Simulation summary

alpha-aluminum fluoride, carbon-on-aluminum substitution / r2SCAN with HSE06 band edges (remark: this method missed its lab check) / highest thermodynamically stable charge state: 1 e / lowest stable defect charge state: -3 e
trigonal lithium niobate, nickel in an interstitial position / r2SCAN with HSE06 band edges (remark: a further charge may be stable; a lower state may be missing) / highest thermodynamically stable charge state: 4 e / lowest stable defect charge state: 0.00 e
Se_In in free-standing monolayer InSe / dielectric-dependent range-separated hybrid r2SCAN / q_max (stable charge states): 1 e / lowest thermodynamically stable charge state: -1 e
InSb (indium antimonide), sodium-on-indium substitution / DFT-HSE06 (remark: a further charge may be stable; this method missed its lab check) / highest thermodynamically stable charge state: 0.00 e
c-boron nitride, antimony-on-boron substitution / DD-RSH-CAM (remark: a further charge may be stable) / highest thermodynamically stable charge state: 2 e / lowest stable defect charge state: 0.00 e
tetragonal perovskite lead titanate, antimony-on-lead substitution / r2SCAN with HSE06 band edges (remark: a charge may not be stable; a further charge may be stable; this method missed its lab check) / highest thermodynamically stable charge state: 3 e
α-germanium selenide in #62, lithium-on-germanium substitution / DD-RSH-CAM (remark: this method missed its lab check) / highest thermodynamically stable charge state: 0.00 e / lowest stable defect charge state: -1 e
GaAs (gallium arsenide), titanium in an interstitial position / DD-RSH-CAM (remark: a lower state may be missing; a further charge may be stable; this method missed its lab check) / highest thermodynamically stable charge state: 2 e / lowest stable defect charge state: 0.00 e
ordered Ge0.25Si0.75 in #115, tantalum-on-germanium substitution, atomically ordered alloy / DD-RSH-CAM (remark: this method missed its lab check) / highest thermodynamically stable charge state: 1 e / lowest stable defect charge state: -1 e
Al3 N4 Y1 in #8, molybdenum-on-yttrium substitution, atomically ordered alloy / DFT-HSE06 / highest thermodynamically stable charge state: 3 e
rutile SnO2 in P42/mnm, F on O's site / DFT-HSE06 (remark: a further charge may be stable; this method missed its lab check) / highest thermodynamically stable charge state: 1 e / lowest stable defect charge state: 0.00 e
Ga_Se in free-standing monolayer GaSe / DFT-HSE06 / q_max (stable charge states): 1 e / lowest thermodynamically stable charge state: -1 e